Calculated properties

BiSbSe3 (space group R3m), isolated sheet, 2-layer | DFT-LDA | electron affinity 5.21 eV
MoSeTe (space group R3m), sheet, 2 layers | rVV10 (remark: doubtful) | electron affinity 4.82 eV
Li2O3Te (space group C2/c), isolated sheet, 2-layer | HSE06@PBE | electron affinity 1.82 eV
orthorhombic SiP (space group Cmc21), sheet, 1 layer | PBEsol+D3 | electron affinity 4.01 eV
Pb3STe2 (space group P-3m1), (10-10)-oriented surface, 3.9 Å thick | GGA-PBE | electron affinity 4.09 eV
rhombohedral MoS2, isolated sheet, number of layers: 1 | HSE06@PBE (remark: doubtful: the step to a band edge, which was taken from another method's bands, may not hold here) | electron affinity 3.67 eV; vs observed: MoS2 (P63/mmc): electron affinity = 4 eV
CdS4TeZn4 (space group R3m), (010)-oriented surface, 6.0 Å thick | GGA-PBEsol | electron affinity 3.62 eV
Ge2SeSnTe2 (space group P3m1), (11-20)-oriented surface, 4.2 Å thick | LAK | electron affinity 3.84 eV
rock salt IK, (001)-oriented surface, 17.5 Å thick | GGA-PBEsol | electron affinity 1.75 eV; vs observed: IK (Fm-3m): electron affinity = 1.1 eV
GeBi2Te4 (space group R-3m), sheet, 2 layers | rev-vdW-DF2 | electron affinity 4.42 eV
Hf3S4Se2 (space group C2/m), isolated sheet, 2-layer | HSE06@PBE | electron affinity 4.77 eV
Au2S3 (space group Fdd2), (010)-oriented surface, 10.8 Å thick | GGA-PBE | electron affinity 4.90 eV
InS, P atom occupying a S lattice site (PS) in a sheet, P doping level: 5.56% | HSE | electron affinity 5.49 eV
t-O2Zr, (100)-oriented surface, 9.1 Å thick | GGA-PBE | electron affinity 2.16 eV; vs observed: O2Zr (phase not stated): electron affinity = 2.07 eV
ordered Mg0.5Cd0.5S (space group R3m), (11-20)-oriented surface, 8.1 Å thick | r²SCAN+D4 | electron affinity 3.64 eV
GaIn2P3 (space group P3m1), (11-20)-oriented surface, 4.1 Å thick | GGA-PBEsol | electron affinity 3.72 eV
ordered W0.5Mo0.5Te2, isolated sheet | HSEsol | electron affinity 3.69 eV
ordered Ge0.5Si0.5O2 (space group Cmmm), (100)-oriented surface, 9.1 Å thick | GGA-PBEsol | electron affinity 5.30 eV
HfSn3S8 (space group P-3m1), sheet, 2 layers | HSE06@PBE | electron affinity 5.55 eV
rock salt BrLi, (001)-oriented surface, 8.3 Å thick | GGA-PBE | electron affinity 1.79 eV
AsGa3P2 (space group P3m1), (11-20)-oriented surface, 7.7 Å thick | MS2 | electron affinity 4.16 eV
scheelite-type O4SiZr, (001)-oriented surface, 8.0 Å thick | DFT-LDA | electron affinity 3.74 eV
wurtzite SeZn (space group P63mc), (11-20)-oriented surface, 8.0 Å thick | GGA-PBEsol | electron affinity 3.69 eV; vs observed: SeZn (cubic, F-43m): electron affinity = 4.09 eV
HNaS (space group P21/m), (010)-oriented surface, 9.0 Å thick | r²SCAN+D4 | electron affinity 1.82 eV